rev-vdW-DF2 gives adsorbed CH3CH(CH2)CH3 on the aluminum-terminated (001) surface of θ-phase CuAl2 precovered by 8.2 nitrogen atoms per square nanometer (in-plane cell area 1.46 nm²) (remark: the surface itself rearranges; the layer rearranges into a higher form than its reference, and a lower one may exist; the layer has a lower arrangement that the search missed; the search may have missed a lower arrangement of the layer; may include a further rebuilding of the surface) a closest C(ads)–Al(surf) contact of 1.99 Å and a longest C–C bond in the adsorbed species of 1.54 Å.
r2SCAN+rVV10 gives a wurtzite Al0.67Sc0.33N(0001) capacitor with short-circuited Ir(111) electrodes (8 cation planes thick, ordered alloy with zigzag chains of the rarer cation, fcc Ir strained to fit the film, abrupt single-domain model, polarized from bottom to top, with one N moved from the film's outermost layer into the electrode at the top interface, one per 55 Å², neutral cell, planes counted from the interface that the polarization points away from) (remark: not checked against measurements) a defect-induced band-edge shift in cation plane 7 (referenced to EF) of -0.25 eV and a defect-induced band-edge shift in cation plane 8 (referenced to EF) of -0.24 eV.
DD-PBE0 on HSE06 geometries gives the vacancy–Ga complex (V(Al)–Ga(Al)) in theta-alumina (charge -2, spin 1/2, on the Al site with 4 O at a mean 1.77 Å and the Al site with 4 O at a mean 1.77 Å, about C1 symmetry, nucleus: Ga with 4 O at 1.82 to 1.88 Å, part of the defect, 6.04 Å from the atom with the most spin) a ⁶⁹Ga quadrupolar coupling constant CQ of 20.8 MHz and a Voronoi atomic spin population ρ of 0.000 electrons.
DFT-r2SCAN predicts that the O–Al complex (O(i)–Al(Ga)) in IGZO (P2/m) (ordered-cation model, N↑ − N↓ equivalent to 1 μB at q = -1 and 0 μB at q = -2, q = -2 not in its lowest-energy configuration but a metastable one) (remark: one charge is never the lowest (negative U); the pair isn't bound at some charges; such energies were too low in their lab check) has a vertical defect-to-conduction-band transition energy, initial charge -2 of 1.22 eV and a classical (Franck-Condon) emission energy for radiative hole capture at charge -2 of 0.57 eV.
rev-vdW-DF2 gives the band of the symmetric C-H stretch of CH3 bonded to Si (one mode per cell) at the reacting site before the step SiH2CH3* → SiH* + CH4(g) (at two bonded surface atoms (Si-SiH2CH3 and Si-H)) on (110)-oriented silicon with hydrogen surface termination outside the reaction site (in-plane cell area of 1.3 nm²) (remark: not checked against measurements) an out-of-plane IR intensity per cell of 2.6 km/mol.
HSE06 ΔSCF on r2SCAN geometries gives Ti on Ga's site next to interstitial O in β-Ga2O3 (C2/m) (charge -1, on the Ga site with 6 O at 1.94 to 2.07 Å, atom: O with 1 Ti at 1.91 Å, 2 Ga at 1.93 Å and 4 O at 2.22 to 2.48 Å, part of the defect) (remark: such values missed their lab check) an O 1s core-level binding energy shift relative to the average over O sites in the perfect crystal of -2.03 eV.
r2SCAN+rVV10//rev-vdW-DF2 gives the reaction Ni(tmeda)Cl2* → Ni(CH3N(CH2)CH2CH2N(CH3)CH3)Cl2* + H* on Ni/Si-terminated NiSi(111) precovered with 3.9 I per nm² (1.54 nm² cell, tmeda: tetramethylethylenediamine) (remark: the same calculation in rev-vdW-DF2 missed its lab check on clean surfaces' barriers; the barrier may be too high, as the path starts above the reactants' lowest state; the barrier may be too low, as DFT didn't follow the whole path; may be bound too weakly, as this method favours another spin; it binds differently on the clean surface) a coverage-induced shift of the transition-state energy from its clean-surface value, both relative to the gas phase of 1.14 eV.
r2SCAN+rVV10 predicts that a polar tetragonal (P4mm) PbZr0.5Ti0.5O3(001) slab between the (001) faces of two short-circuited palladium electrodes (16 cation planes thick, ending in (Zr,Ti)O2 below and PbO above, ordered alloy, fcc Pd strained to fit the film, single domain, polarized away from the top interface, planes counted from the interface that the polarization points away from) (remark: not checked against measurements; an interface reacted) has an average cation charge from Bader analysis in cation layer 1 of 1.28 e, an average cation charge from Bader analysis in cation layer 2 of 2.44 e, an average cation charge from Bader analysis in cation layer 3 of 1.39 e, an average cation charge from Bader analysis in cation layer 4 of 2.46 e, an average cation charge from Bader analysis in cation layer 5 of 1.40 e and an average cation charge from Bader analysis in cation layer 6 of 2.46 e.
optB88-vdW//rev-vdW-DF2 predicts that NH2NH* on Rh(111) at an EtCp precoverage of 1.9 nm⁻² (in-plane cell area 1.57 nm²) (remark: the same calculation in rev-vdW-DF2 missed its lab check on clean surfaces) has a formation energy relative to NH3(g) and H2(g) of 0.97 eV.
r2SCAN+rVV10 on r2SCAN geometries predicts that zinc interstitial in amorphous La2O3 (charge q = +1, EF − E_VBM = Eg/2, mean of the per-cell minimum-energy sites) (remark: not checked against measurements; a learned potential made the glass; charge or spin leaves the guest in some cells; the glass settled further in some cells) has a solution energy relative to bulk Zn of 0.40 eV and a solution energy relative to a free Zn atom of -1.29 eV.
ωB97X-D3(BJ) gives gaseous V(SiMe3)Cl3 (name: trichloro(trimethylsilyl)vanadium) a zero point energy (ZPE) of 3.170 eV.
PBEsol on r2SCAN geometries predicts that diffusion of interstitial Li in molybdenum monocarbide (P-6m2) (remark: not checked against measurements) has an activation energy for migration within the (001) plane of 3.56 eV, an upper bound on the barrier to 3D long-range migration, Em of 4.64 eV and a transition-state solution energy of Li, highest saddle, vs. elemental bulk Li of 5.95 eV.